According to r²SCAN, Mg3Cd2O5 [P21/m, #11] (no spin) has a formation energy of -2.20 eV/atom.